DFT-r2SCAN predicts that the (001) facet of Y-Cu-In compound YCu₆In₆ in Immm has a specific surface energy of 1.1 J/m2. r²SCAN+rVV10 gives the (401̄) facet of La-Co compound La₂Co in C2/m (treated as non-magnetic) a specific surface energy of 0.9 J/m2. r²SCAN+rVV10 gives the (010) surface of KNbO3 in Amm2 a specific surface energy of 1.2 J/m2. r²SCAN+rVV10 predicts that the (112̄) facet of Ca₄Ti₄O₁₁ (calcium titanium oxide) in P1 has a specific surface energy of 1.4 J/m2. DFT-r2SCAN predicts that the (100) facet of Tb₃Co₂Ge₄ (terbium cobalt germanide) in C2/m has a specific surface energy of 1.3 J/m2. DFT (LDA) predicts that the (112̄1) facet of Zr-Ti compound ZrTi₂ in P6/mmm has a specific surface energy of 2.2 J/m2. DFT-r2SCAN predicts that the (001) facet of Pd-Cd compound PdCd₃ in I4/mmm has a specific surface energy of 0.9 J/m2. DFT-r2SCAN predicts that the (011) facet of AgGaS₂ (silver gallium sulfide) in Pna2₁ has a specific surface energy of 0.5 J/m2. r²SCAN+rVV10 predicts that the (100) surface of TlCu2Te3 in Cc has a specific surface energy of 0.5 J/m2. DFT-r2SCAN predicts that the (112̄) facet of Ta-Os compound Ta₅Os in C2/m has a specific surface energy of 2.8 J/m2. DFT-r2SCAN predicts that the (111) facet of Ba-In-Sn compound BaIn₆Sn in P4/mmm has a specific surface energy of 0.5 J/m2. DFT-r2SCAN gives the (100) facet of tetragonal V₅Si₃ a specific surface energy of 2.8 J/m2. RPBE predicts that the (010) facet of Pd₂B (palladium boride) in Pnnm has a specific surface energy of 1.3 J/m2. DFT-r2SCAN predicts that the (211) facet of rock salt InSe in Fm3̄m has a specific surface energy of 0.2 J/m2. DFT-r2SCAN gives the (110) surface of Fe3AlSi2 in P4/mmm (no spin) a specific surface energy of 2.5 J/m2. r²SCAN+rVV10 gives the (201) surface of CaCuO2 in P4/mmm a specific surface energy of 1.5 J/m2. vdW-DF3-opt2 predicts that the (011̄8) facet of Sr₄Te₃ (strontium telluride) in R3̄m has a specific surface energy of 0.4 J/m2. r²SCAN+rVV10 predicts that the (0001) facet of Li₂SnN₂ (lithium tin nitride) in P3̄m1 has a specific surface energy of 0.7 J/m2. r²SCAN+rVV10 gives the (011̄2) facet of Al1 C1 O1 Sc1 in R3̄m a specific surface energy of 1.8 J/m2. r²SCAN+rVV10 predicts that the (202̄1) facet of ScRuGe (scandium ruthenium germanide) in P6̄2m has a specific surface energy of 2.2 J/m2. DFT-r2SCAN predicts that the (110) surface of LaNiSi2 in Cmcm (no spin) has a specific surface energy of 1.4 J/m2. r²SCAN+rVV10 gives the (112) facet of BiIn₃Te₂ (bismuth indium telluride) in I4/mmm a specific surface energy of 0.5 J/m2. DFT-r2SCAN predicts that the (10-11) surface of TmFe3Si2 in P6/mmm has a specific surface energy of 2.2 J/m2. DFT-r2SCAN gives the (112) surface of Ti4ZnGa11 in P4mm a specific surface energy of 1.3 J/m2.